Crystal; Space group; Case; Method; Remark; E_f [eV atom⁻¹]
In2TeSe; R3m; -; PBE+D3(BJ); -; -0.36
Y2TlP3; P-6m2; -; PET-MAD-S 1.6 (machine-learned potential); -; -0.94
Fe6MoO12; P1; -; PBE+U; -; -1.71
Ta2NbWO8; P-1; -; r2SCAN; doubtful: it includes the strain energy of another functional's geometry; -2.59
AlTaO4; P21; -; LDA; doubtful: it includes the strain energy of another functional's geometry; -3.36
MnNiAgGe; F-43m; -; PBE; doubtful: it includes the strain energy of another functional's geometry; 0.10
Hf2ZrCN2; C2/m; C2/m order; PET-OMAD-S (machine-learned potential); -; -1.70
LaYTi2O6; P4/mmm; -; PBEsol; doubtful: it includes the strain energy of another functional's geometry; -3.20
Ta2CAl; R-3m; -; PBEsol; -; -0.46
FeRhPtAl; Pmmm; -; PET-OMat-S (machine-learned potential); -; -0.56
PbGe3Se4; Pm; -; rev-vdW-DF2; -; -0.30
InAlS3; C2/m; -; optB88-vdW; doubtful: it includes the strain energy of another functional's geometry; -1.00
BaPd2Sb2; P4/mmm; -; PET-OMat-S (machine-learned potential); -; -0.69
Cr4Co8Ga3Al; R-3m; -; PBE; -; -0.14
Sc2InAlN4; R3m; R3m order with 30% unlike pairs; PBEsol; -; -1.27
GaAlTeO6; P-421m; -; LDA; doubtful: it includes the strain energy of another functional's geometry; -2.24
ordered CdSe0.25Te0.75; I-42m; -; PBE; doubtful: it includes the strain energy of another functional's geometry; -0.49
AuCuPdSn; P3m1; -; PET-OMat-S (machine-learned potential); -; -0.05
PbGeO2; Cm; -; LDA; doubtful: it includes the strain energy of another functional's geometry; -1.25
TiSi2C3; P3m1; -; MACE-MPA-0 (machine-learned potential); -; 0.40
CHf2O6; C222; -; MACE-MPA-0 (machine-learned potential); -; -2.58
Cd2Mg2S3Te; Pmmm; -; SevenNet-l3i5 (machine-learned potential); -; -0.78
NbWV2O8; P2/m; -; PBE; -; -2.33
TiHf2NbSe8; Cmm2; -; optB88-vdW; -; -1.07